## cubic In₂O₃, hydrogen–zinc complex (Hᵢ–Zn_In), charge +1, spin 1/2, on the In site with 6 O at a mean 2.19 Å, about C1 symmetry, nucleus: In with 6 O at 2.14 to 2.21 Å, 2.16 Å from the atom with the most spin
PBEsol on HSE06 geometries results
quadrupolar coupling constant CQ of ¹¹⁵In: -82.0 MHz
∫(ρ↑ − ρ↓) dV over the atom's Voronoi cell: -0.007 electrons

## InGaZnO₄ (indium gallium zinc oxide) [P2/m], zinc-on-indium antisite (Zn_In), Ga and Zn ordered in rows, charge +1, spin 1, on the In site with 6 O at a mean 2.19 Å, about Cs symmetry, nucleus: In with 6 O at 2.14 to 2.22 Å, 2.19 Å from the atom with the most spin, mean of 2 alike
r2SCAN on HSE06 geometries results
quadrupolar coupling constant CQ of ¹¹⁵In: 181 MHz
∫(ρ↑ − ρ↓) dV over the atom's Voronoi cell: -0.005 electrons